Calculated properties

We ran r2SCAN+rVV10 on Ba2HfSeS3 [Immm] and found that its stiffness matrix element C11 is 127 GPa, its stiffness matrix element C12 is 22.0 GPa, its stiffness matrix element C13 is 37.2 GPa, its stiffness matrix element C22 is 125 GPa, its stiffness matrix element C23 is 27.6 GPa and its stiffness matrix element C33 is 121 GPa. When rhombohedral Pt₃Mg₂Sb [R3̄m, no. 166] is calculated with r2SCAN, the occupation n_5d per Pt atom is 9.1, the band center ε_5d − EF of occupied Pt states is -3.70 eV, the occupation n_5s per Sb atom is 1.6, the band center ε_5s − EF of occupied Sb states is -10.99 eV, the occupation n_5p per Sb atom is 3.6 and the band center ε_5p − EF of occupied Sb states is -5.22 eV. We ran r2SCAN on Ru2AlGe [Fm-3m] and found that its computed energy gap is 0.0 eV. When monoclinic GaLi₃K₂O₄ [P2₁/c, no. 14] is calculated with r2SCAN, the mean Bader basin volume V_Bader of K is 17.9 Å^3, the mean Bader basin volume V_Bader of Li is 3.0 Å^3, the mean Bader basin volume V_Bader of Ga is 9.1 Å^3 and the mean Bader basin volume V_Bader of O is 17.1 Å^3.